Calculations on CsOsF6 (R-3) (-3% uniaxial strain along [1-100]) with r²SCAN+D3(BJ)-ATM yield a volume of 17.1 Å³/atom.
Calculations on Ag₂SnCdCl₆ (R3) with LDA yield a formation energy of -1.10 eV/atom.
Calculations on HfNbCSn (P6₃mc) with LDA yield a formation energy of -0.70 eV/atom.
Calculations on ordered GaP₀.₈Sb₀.₂ (I4̄m2) with r2SCAN yield a volume of 21.8 Å³/atom.
Calculations on Nb₃Al₅ (Pmmm) with HSE03 yield a density of states within about 0.2 eV of the Fermi level of 0.442 states/eV per atom.
Calculations on SnGeTe₃ (R3̄) with rVV10 yield a formation energy of -0.04 eV/atom.
Calculations on BaTiN₂ (I4̄2d) with r2SCAN yield a hole mass (harmonic mean over directions) of 0.691 m_e.
Calculations on Li₂ZnGeS₂Se₂ (C2) with PBEsol yield a shear modulus (Hill average) of 18.18 GPa, a Young's modulus (Hill average) of 47.95 GPa, a Poisson's ratio (Hill average) of 0.319, a longitudinal speed of sound in a polycrystal of 4.291 km/s and a transverse speed of sound in a polycrystal of 2.212 km/s.
Calculations on Hg₂Te₂Se₃S (Cm) (biaxial ε∥ = -0.75%, (001) plane) with HSE06+D3(BJ) (remark: without LO-TO splitting) yield a highest zone-center phonon of 317 cm-1.
With PET-MAD-S 1.6 (machine-learned potential), we obtain for Sn₇C (P4̄3m) a volume of 29.5 Å³/atom.
Calculations on Mo₂N (dimolybdenum nitride) (P3̄1m) with rSCAN yield a density of states within about 0.2 eV of the Fermi level of 0.630 states/eV per atom.
Calculations on VAg₄ (Fmmm) with r2SCAN (remark: doubtful: a missing or small moment may come from starting with too little spin, or none) yield a density of states within about 0.4 eV of the Fermi level of 0.704 states/eV per atom and a highest zone-centre vibration of the computed cell of 221.3 cm⁻¹.
Calculations on Cr3PtN (Pm-3m) with MACE-MPA-0 (machine-learned potential) (remark: not the ground state) yield a volume of 11.2 Å³/atom.
Calculations on Ce₃YO (Pm3̄m) (at 0.5 GPa) with PET-OMat-S (machine-learned potential) (remark: without LO-TO splitting) yield a highest zone-center phonon of 344 cm-1.
With PBEsol, we obtain for Na₃Sr₃AsSb₂ (P6̄2m) (at 4.5 GPa) (remark: doubtful) a static dielectric constant of 15.0.
With r2SCAN, we obtain for NbRu₅ (P6̄2m) (remark: without LO-TO splitting) a highest zone-center phonon of 227 cm-1.